At the PBEsol+D3(BJ) level, a 2D sheet of SnSSe (in-plane uniaxial ε = -0.75%, ⊥ shortest lattice translation) (remark: doubtful) shows a VBM depth below vacuum of 6.35 eV.

According to DFT (r2SCAN), a sheet of GeBi2S4 (remark: doubtful) has a VBM depth below vacuum of 6.28 eV.

At the WC level, a 2D sheet of tungsten(IV) telluride (+1% in-plane biaxial strain) shows a VBM depth below vacuum of 4.87 eV.

At the DFT (PBEsol) level, a 2D sheet of moly disulfide shows a VBM depth below vacuum of 5.96 eV.

At the DFT (r2SCAN) level, a 2D sheet of W2MoS6 (in-plane uniaxial ε = +2.4%, ⊥ shortest lattice translation) shows a VBM depth below vacuum of 5.97 eV.

According to DFT (PBE), a 2D sheet of Sb2SeTe2 (-0.5% in-plane biaxial strain) (remark: doubtful) has a VBM depth below vacuum of 5.52 eV.

At the DFT (PBEsol) level, a 2D sheet of zirconium nitride bromide (+1% in-plane biaxial strain) shows a VBM depth below vacuum of 6.30 eV.

According to SCAN, a 2D sheet of SnCdSSe (remark: doubtful) has a VBM depth below vacuum of 4.28 eV.

At the DFT (PBE) level, a 2D sheet of AsSbSeTe2 (remark: doubtful) shows a VBM depth below vacuum of 4.71 eV.

According to TPSS, a sheet of ScSbSe2Te (+1% biaxial strain in its plane) (remark: doubtful) has a VBM depth below vacuum of 4.85 eV.

At the hybrid DFT (HSE06) level, a sheet of HfS2 shows a VBM depth below vacuum of 6.99 eV.

According to DFT (PBE), a 2D sheet of InGaTe2 (remark: doubtful) has a VBM depth below vacuum of 5.36 eV.